At the HSE06 fit to orders level, the titanium vanadium oxide Ti4V2O11 (P-1) (transition: Curie) shows a Curie–Weiss temperature Θ_CW from a spin-model fit to HSE06 energies of magnetic orders of -129 K.